Simulation summary

PET-MAD (a learned potential, grain ang: 22, relaxed ang: 14) gives a Σ5(310) GB in Cu a grain boundary excess volume of 0.290 Å.